Simulation summary

| Formula | Space group | Case | Method | Remark | Result |
|---|---|---|---|---|---|
| Rb4HI3 | #65 | - | r2SCAN meta-GGA | doubtful | electron band mass 0.95 m0 |
| Hf3NbPd2 | P4mm | - | DFT-LDA | - | calculated E_gap 0.00 eV |
| 3R-LaCuO2 | - | - | DFT-LDA | - | frequency of the lowest Γ-point optical mode (negative values denote imaginary frequencies) 117.6 1/cm |
| ordered Ga0.5Al0.5N | #156 | 6 GPa | DFT (PBEsol) | - | hole conductivity effective mass (directional harmonic mean) 0.705 m0 |
| Cs2HgPbCl6 | Fm-3m | - | HSE06 hybrid DFT | - | E_f -1.44 eV/atom |
| TiWMo2Si8 | #123 | - | r2SCAN meta-GGA | - | average volume per atom 13.5 Å³ per atom |
| ordered Zr0.5Ti0.5C | #59 | - | HSE06 hybrid DFT | - | E_f -0.94 eV/atom |
| BeAg2SiS4 | #121 | - | DFT (PBEsol) | - | static dielectric constant κ 9.1 |
| YIrH6 | R-3m | - | HSE06 hybrid DFT | doubtful | electron band mass 0.61 m0 |
| Ca6PtAg | #38 | - | PET-OMAD-S (machine-learned potential) | - | frequency of the lowest Γ-point optical mode (negative values denote imaginary frequencies) 54.82 1/cm |
| Ca3Li2Zn2P4 | #164 | - | PET-OMat-S (machine-learned potential) | - | elastic modulus C44 39.63 GPa; Hill-averaged Poisson ratio 0.204; aggregate compressional wave velocity VP 6.099 km s⁻¹; polycrystalline shear wave velocity 3.720 km s⁻¹; elastic-constant Debye temperature TD 455.7 K |
| Ca2SnPtO6 | C2/m | - | PET-OMAD-S (machine-learned potential) | - | bulk modulus 144 GPa |
| Ge5SSe2Te2 | #107 | - | HSE06 hybrid DFT | - | calculated direct gap Eg,dir 0.712 eV |
| Sc2In2AlN5 | #160 | 4 GPa | HSE06 hybrid DFT | - | calculated direct gap Eg,dir 3.537 eV |
| BaSiP2O8 | #12 | under uniaxial strain of -1% in the [010] direction | r2SCAN meta-GGA | - | frequency of the lowest Γ-point optical mode (negative values denote imaginary frequencies) 88.45 1/cm; average high-frequency dielectric constant 2.720; isotropically averaged refractive index n(λ → ∞) 1.649 |
| AlB2N3 | #36 | 12 GPa | DFT (PBEsol) | - | frequency of the lowest Γ-point optical mode (negative values denote imaginary frequencies) 199.0 1/cm; average lattice thermal conductivity at room temperature 136.3 W/m-K; orientation-averaged phonon thermal conductivity at room temperature for isotopically pure material 142.8 W/m-K |
| HfRe | #221 | - | DFT (PBEsol) | - | electrical resistivity at 300 K 4.8 μΩ-cm |
| SrSbBiO6 | #149 | +3% uniaxial deformation along [11-20], cell otherwise fixed | r2SCAN meta-GGA | - | average distance from each atom to its closest neighbor 2.086 Å; shortest Bi–neighbor distance in the first coordination shell 2.118 Å; longest center-to-vertex distance in the Bi coordination polyhedron 2.136 Å |
| K2Li4BiAs | #25 | - | MS2 | - | electron band mass 0.19 m0 |
| Gd3Te2Se | #164 | - | DFT (PBEsol) | not the ground state | average volume per atom 27.3 Å³ per atom |
| AgPtCu | #129 | in the unit cell of CoPtCu | DFT (PBEsol) | - | frequency of the lowest Γ-point optical mode (negative values denote imaginary frequencies) 85.07 1/cm |
| SrW2O6 | C2/m | - | DFT (PBEsol) | - | elastic-constant Debye temperature TD 355.9 K |
| AuGaTe2 | #1 | ε_biax = +1% in the (001) plane | r²SCAN+D3(BJ) | - | lattice parameter a 4.382 Å; b-axis lattice constant 7.574 Å; lattice parameter c 8.136 Å; crystallographic density Dx 7.266 g/cc; average distance from each atom to its closest neighbor 2.578 Å; shortest Au–neighbor distance in the first coordination shell 2.509 Å |
| NiAuSn | I4/mmm | +1.5% uniaxial strain along [100] | r²SCAN+rVV10 | - | average volume per atom 17.1 Å³ per atom |